Calculated properties

Q: What does CCSD(T) with measured sublimation enthalpies and rev-vdW-DF2's formation energy of the solid give for the reaction 6 AlH3(N(CH3)3)(g) + RuO4(g) → RuAl6(s) + 6 N(CH3)3(g) + 5 H2(g) + 4 H2O(g)?
A: The reaction enthalpy at 298 K is -9.52 eV.